{"compound": "Cd2GeSiP4", "space_group": "I-4, No. 82", "system": "Hg substitutional on Cd (site 2 of 2), 1 in 10", "method": "r²SCAN+D3(BJ)-ATM", "energy of substitution [eV]": 0.63}
{"compound": "Y12In3Al", "space_group": "P4/mmm, No. 123", "system": "Zn substitutional on In (site 2 of 2), 1 in 6", "method": "PET-OMat-S (machine-learned potential)", "energy of substitution [eV]": 0.99}
{"compound": "Ge2As2Te5", "space_group": "P-3m1, No. 164", "system": "Sb substitutional on Ge, 1 in 8", "method": "rVV10", "energy of substitution [eV]": 0.43}
{"compound": "PdCo3SiGe3", "space_group": "Cm", "system": "In substituting for Pd, 1 in 4", "method": "PET-OMat-S (machine-learned potential)", "energy of substitution [eV]": 1.92}
{"compound": "Cd6S5Se", "space_group": "P-4m2, No. 115", "system": "In substitutional on Cd (site 1 of 3), 1 in 12", "method": "DFT-LDA", "remark": "doubtful: it includes the strain energy of another functional's geometry", "energy of substitution [eV]": 0.77}
{"compound": "Y3InN2", "space_group": "P63/mmc", "system": "Gd substituting for Y (6-fold site), 1 in 18", "method": "HSE06 hybrid DFT", "energy of substitution [eV]": 0.40}
{"compound": "MgIrP", "space_group": "P21/c, No. 14", "system": "Pt substitutional on Ir, 1 in 8", "method": "PET-OMat-S (machine-learned potential)", "energy of substitution [eV]": 0.04}
{"compound": "LaAu3In4", "space_group": "P4/mmm", "system": "Pd substituting for Au (5-fold site), 1 in 12", "method": "PET-OMat-S (machine-learned potential)", "energy of substitution [eV]": -0.26}
{"compound": "Ga2Al4N3As3", "space_group": "P3m1, No. 156", "system": "Se substitutional on As (next to 1 Al and 3 Ga), 1 in 9", "method": "PET-MAD-S 1.6 (machine-learned potential)", "energy of substitution [eV]": -0.31}
{"compound": "orthorhombic calcium zirconate", "space_group": "Pnma, No. 62", "system": "K substitutional on Zr, 1 in 8", "method": "MACE-MPA-0 (machine-learned potential)", "energy of substitution [eV]": 10.71}
{"compound": "TaTe2H", "space_group": "R3m, No. 160", "system": "Bi substitutional on Te (site 2 of 2), 1 in 32", "method": "DFT (PBEsol)", "remark": "doubtful: it includes the strain energy of another functional's geometry", "energy of substitution [eV]": 1.64}
{"compound": "Ga7P2As2Sb3", "space_group": "P1", "system": "Zn substituting for Ga (next to 4 Sb), 1 in 14", "method": "vdW-DF3-opt1", "remark": "doubtful: it includes the strain energy of another functional's geometry", "energy of substitution [eV]": 0.34}